First-principles data

At the PBE+U level, 2H delafossite AgCoO2 (+0.75% biaxial strain in the (0001) plane) shows an energy difference ΔE with respect to the unstrained lattice of 0.946 meV atom⁻¹ and a direction-averaged in-plane stress σ_ip (positive for tension) of 2.308 GPa.

According to SevenNet-0 (machine-learned potential), MgB2TiO6 in R-3 (+0.8% biaxial strain in the (11-20) plane) has an energy difference ΔE with respect to the unstrained lattice of 0.916 meV atom⁻¹ and a direction-averaged in-plane stress σ_ip (positive for tension) of 1.924 GPa.

According to LDA, KAsCO in R3m has a theoretical bandgap energy of 2.71 eV.

According to r²SCAN, ZnGeTi2O6 in R3 (-2% biaxial strain in the (0001) plane) has a lattice strain perpendicular to the (0001) planes of 3.913 %.